First-principles data

ωB97M-V/SMD//B3LYP-D4 with no outer waters run on aqueous [Ru(HSO4)(H2O)5]⁺, octahedral, singlet, ligand bound by 1 sulfuryl O, protonated at sulfuryl O; ligand, in any protonation state: sulfate finished: Wiberg bond order from ruthenium to the ligand's sulfuryl O = 0.30, WBI_min(Ru–OH2) = 0.27, highest WBI among the Ru–H2O bonds = 0.31